First-principles data

[r2SCAN] Ni6SbY12 (space group Im-3, cubic): density = 5.54 g/cm³, energy above competing phases = -3 meV/atom, cohesive energy = 4.61 eV/atom, states at Fermi level = 0.90 per eV per atom
[r2SCANh] Ba7Cu16O16Yb (space group I-42m, tetragonal): formation energy = -1.5 eV/atom
[r2SCAN+rVV10] InS4Ta2 (space group Imm2, orthorhombic): shear modulus = 32 GPa, Young's modulus = 81 GPa
[r2SCAN] Ba2O5Sc2 (space group Pbam, orthorhombic): net magnetic moment = 0.0 μB/atom
[r2SCAN+U] AsMnO5Zn (space group Pnma, orthorhombic): net magnetic moment = 0.5 μB/atom
[r2SCAN] PdPt6Sc (space group P4/mmm, tetragonal): shear modulus = 83 GPa, Young's modulus = 224 GPa
[r2SCAN] BiCu3Se4 (space group I-42m, tetragonal), neutral V_Se defect, Se-rich regime: formation energy = 0.8 eV
[r2SCAN+rVV10] Al3BC3(10-10) (space group P6_3/mmc, hexagonal): ionization energy = 4.8 eV